Simulation summary

At the DFT (PBEsol) level, Tl2VClF5 in I4mm (remark: doubtful: the cell and its end members may not have kept one structure) shows an energy of mixing from Tl2VF6 and Tl2VCl6 in the Fm-3m structure of 5.352 meV/atom.